Q: What does PET-OMat-S (machine-learned potential) give for 4H-SiC (P63mc) (-4.5% biaxial strain in the (0001) plane)?
A: The E_strain is 84.74 meV per atom and the average of the two in-plane principal stresses (tension taken as positive) is -31.16 GPa.

Task: estimate the EAM (force field) result for CuNiCo (P3m1, no. 156) (uniaxial strain ε = -2.4% along [11-20]).
Answer: E_strain 4.456 meV per atom and stress along the uniaxial loading direction (positive for tension) -5.532 GPa

Task: estimate the vdW-DF2 result for Be3HgCdSe5 (Imm2, no. 44) (uniaxial strain ε = +2.4% along [100]) (remark: doubtful: it includes the strain energy of another functional's geometry).
Answer: E_strain 25.42 meV per atom

Q: What does GFN1-xTB (tight binding) give for GeSi5N8 (I-4, no. 82) (+1.6% biaxial strain parallel to (001), zero out-of-plane strain)?
A: The E_strain is 7.395 meV per atom and the average of the two in-plane principal stresses (tension taken as positive) is 6.768 GPa.

Task: estimate the GFN1-xTB (tight binding) result for SiGe (P-3m1, no. 164) ((0001)-plane biaxial strain: +2.4%).
Answer: E_strain 12.86 meV per atom and average of the two in-plane principal stresses (tension taken as positive) 3.545 GPa

Q: What does PBEsol give for double perovskite TiLa2MgO6 (+0.75% shear, axes [010] and [100])?
A: The E_strain is 0.176 meV per atom and the tangential stress is 0.620 GPa.

Q: What does PBE give for spinel In2CdSe4 (Fd-3m, no. 227) (uniaxial strain ε = +0.8% along [111])?
A: The E_strain is 0.318 meV per atom and the stress along the uniaxial loading direction (positive for tension) is 0.525 GPa.

Task: estimate the PET-MAD-S 1.6 (machine-learned potential) result for RhIrO4 (Cmmm) (-1% biaxial strain in the (100) plane).
Answer: E_strain 4.126 meV per atom and average of the two in-plane principal stresses (tension taken as positive) -6.429 GPa

Q: What does CHGNet 0.3.0+D3(BJ) (machine-learned potential) give for Sb2Te3 (R-3m, no. 166) (-1.5% biaxial strain parallel to (0001), zero out-of-plane strain)?
A: The E_strain is 3.387 meV per atom and the average of the two in-plane principal stresses (tension taken as positive) is -1.187 GPa.

Q: What does PBE give for cubic perovskite TiSrO3 ((001)-plane biaxial strain: -2%)?
A: The E_strain is 11.64 meV per atom and the average of the two in-plane principal stresses (tension taken as positive) is -7.853 GPa.

Q: What does CHGNet 0.3.0 (machine-learned potential) give for SnF2 (P4_12_12, no. 92) (+2% biaxial strain parallel to (110), zero out-of-plane strain)?
A: The E_strain is 1.387 meV per atom and the average of the two in-plane principal stresses (tension taken as positive) is 0.452 GPa.

Task: estimate the CHGNet 0.3.0+D3(BJ) (machine-learned potential) result for Li2BeSiO4 (Pc) (+2.25% uniaxial strain along [010], other dimensions held).
Answer: E_strain 2.154 meV per atom and stress along the uniaxial loading direction (positive for tension) 3.457 GPa